{"compound": "SnIn2ZnN4", "space_group": "No. 6", "method": "r2SCAN", "energy of formation [eV/atom]": -0.05}
{"compound": "AuXeF3", "space_group": "No. 8", "method": "r2SCAN+D4", "energy of formation [eV/atom]": -0.87}
{"compound": "Cl2O2F2", "space_group": "No. 1", "method": "r2SCAN+rVV10", "energy of formation [eV/atom]": -0.36}
{"compound": "VAgK2S4", "space_group": "No. 121", "method": "r2SCAN+rVV10", "energy of formation [eV/atom]": -1.05}
{"compound": "Hf5Zr4C", "space_group": "P63/mmc", "method": "r2SCAN", "energy of formation [eV/atom]": -0.17}
{"compound": "CrInRbF4", "space_group": "No. 8", "method": "r2SCANh", "energy of formation [eV/atom]": -2.53}
{"compound": "Sn2OF2", "space_group": "No. 38", "method": "HSE06+D3", "energy of formation [eV/atom]": -1.79}
{"compound": "ZnAgF4", "space_group": "No. 14", "method": "r2SCAN+rVV10", "energy of formation [eV/atom]": -1.96}